Computed values

PdSe<sub>2</sub>(001) deposited on AgGaS<sub>2</sub>(101) | r2SCAN+rVV10 with HSE06 band edges | valence-band offset (PdSe<sub>2</sub> minus AgGaS<sub>2</sub>) 0.83 eV
Cu(001) on Hf-ended SrHfO3(101) (orthorhombic perovskite structure) | r2SCAN+rVV10 (remark: this method failed a lab check: a work of adhesion's change between two substrates) | work of separation (WoS) 1.37 J/m2 | effective work of adhesion min(W<sub>sep</sub>, 2γ_metal) 1.37 J/m2 | Young's contact angle 109 °
Fm-3m Pt(100) on Fmmm Cs2P3(111) | r2SCAN+rVV10 (remark: this method failed a lab check: work of separation) | work of interfacial separation 1.79 J/m2
K<sub>2</sub>Pt(111) deposited on SnO(001) | r2SCAN+rVV10 | work of interfacial separation 0.21 J/m2 | smallest cross-interface atomic separation 3.62 angstrom | interface dipole -1.00 eV
NiSi(100)/Si(111) interface with Se substituted for Si, 1.3 x 10^14 cm^-2 | HSE06 (remark: the contact is strongly strained; an idealized interface; the same calculation in r2SCAN failed its lab check) | substitutional impurity energy in the bulk of the silicon, referenced to the principal interfacial site 1.68 eV | ΔE (substituting for Si in Si atomic layer 3, relative to the main interface site) 0.75 eV | E(Si site, 1st atomic layer of Si) − E(main interface site) 0.00 eV | E<sub>rel</sub> (Si site, NiSi interior, main interface site = 0) 1.20 eV
B in place of Ge at the interface of NiGe(212) on Ge(001), 0.78×10¹⁴ per cm² | r²SCAN (remark: the Fermi level reaches a band edge; an idealized interface; this method failed its lab check) | Schottky barrier height change for electrons relative to the clean interface 0.03 eV
IrSi(001)/Si(111) interface with As substituted for Si, 1.3 x 10^14 cm^-2 | r²SCAN (remark: an idealized interface; this method failed its lab check) | Schottky barrier height change for electrons relative to the clean interface -0.49 eV
Mo<sub>5</sub>Si<sub>3</sub>(101) on top of TlF(100) | r2SCAN+rVV10 with HSE06 band edges (remark: this method failed a lab check: a barrier's change between two metals on one substrate) | electron barrier height 0.36 eV | hole barrier height 3.13 eV
amorphous Hf0.6Sc0.4O1.31N0.33 on GaN | dielectric-dependent PBE0 (remark: a learned potential made the glass) | calculated insulator bandgap E<sub>g</sub> 4.583 eV
monolayer MoS<sub>2</sub> in contact with VS<sub>2</sub> | r2SCAN+rVV10 | unrelaxed separation energy per unit area 0.367 J/m2 | interlayer distance 3.078 angstrom | work function Φ of the contact 5.667 eV | vacuum level shift on adding the 2D layer -0.114 eV
crystalline Ta<sub>3</sub>Be deposited on a-HfO<sub>2</sub> | r²SCAN (remark: a learned potential made the glass; this method failed its lab check) | WF_eff 3.707 eV
monolayer Bi<sub>2</sub>Te<sub>3</sub> in contact with Os(0001) | r2SCAN+rVV10 (remark: the sheet didn't stay whole) | unrelaxed separation energy per unit area 1.349 J/m2 | interlayer distance 2.478 angstrom | work function Φ of the contact 5.516 eV | vacuum level shift on adding the 2D layer -1.060 eV
Co-terminated CoSi(111)/CoAl(110) interface | r2SCAN+rVV10 | work of separation (WoS) 3.37 J/m2 | effective work of adhesion min(W<sub>sep</sub>, 2γ_metal) 3.37 J/m2 | Young's contact angle 75 ° | interfacial distance 1.65 angstrom
I-42d CdSnAs2(110) on F-43m InP(110) | r2SCAN+rVV10 (remark: not checked against measurements) | valence-band offset (CdSnAs<sub>2</sub> minus InP) 0.38 eV | conduction-band offset (CdSnAs<sub>2</sub> minus InP) -0.67 eV
hexagonal La(0001) deposited on WSe<sub>2</sub>(0001) | r2SCAN+rVV10 (remark: this method failed a lab check: work of separation) | work of interfacial separation 1.04 J/m2
ZrN(100) on top of polar orthorhombic ZrO<sub>2</sub>(100) | r2SCAN+rVV10 with HSE06 band edges (remark: this method failed a lab check: a barrier's change between two metals on one substrate) | electron barrier height 0.96 eV | hole barrier height 4.54 eV
CsAgO(101) deposited on BaCu<sub>2</sub>O<sub>2</sub>(100) | r2SCAN+rVV10 with HSE06 band edges | valence-band offset (CsAgO minus BaCu<sub>2</sub>O<sub>2</sub>) -0.95 eV | conduction-band offset (CsAgO minus BaCu<sub>2</sub>O<sub>2</sub>) -0.80 eV
C substituting for Si at the C49-TiSi<sub>2</sub>(010)/Si(001) interface, 1.69 x 10^14 cm^-2 | r²SCAN (remark: another sort of site lies lower; the contact is strongly strained; a lone dopant may differ; an idealized interface; this method failed its lab check) | dopant segregation energy (interface minus Si bulk) -0.77 eV | E<sub>interface</sub> − E<sub>bulk</sub>(C49-TiSi<sub>2</sub>) of the dopant -0.68 eV | dopant partition energy in C49-TiSi<sub>2</sub> relative to the interior of silicon -0.10 eV
a-Ba<sub>2</sub>La<sub>2</sub>O<sub>5</sub>/4H-SiC interface | r²SCAN (remark: a learned potential made the glass) | insulator density 5.266 g cm⁻³ | electronic contribution to the insulator's dielectric constant 3.671
TiAl<sub>3</sub>(101) on top of CaMg<sub>2</sub>N<sub>2</sub>(0001) | r2SCAN+rVV10 with HSE06 band edges (remark: this method failed a lab check: a barrier's change between two metals on one substrate) | electron barrier height 1.41 eV | hole barrier height 1.89 eV
P6/mmm AlB2(0001) on P-4m2 Si3Ge(112) [diamond structure (110)] | r2SCAN+rVV10 (remark: this method failed a lab check: work of separation) | work of interfacial separation 2.01 J/m2
ThGe(100) deposited on LiGa(100) | r2SCAN+rVV10 | work of interfacial separation 1.66 J/m2 | smallest cross-interface atomic separation 2.84 angstrom | ΔΦ (ThGe relative to LiGa) 0.11 eV
Hf<sub>2</sub>Pd/GaN(000-1) | r²SCAN | interface energy E<sub>int</sub> -0.75 J/m2
quartz-structured SiO<sub>2</sub>(0001)/Pd(111) interface | r2SCAN+rVV10 with HSE06 band edges | electron barrier height 2.97 eV [expt.: Pd on SiO2 (amorphous): Schottky barrier for electrons = 4.2 eV (film)]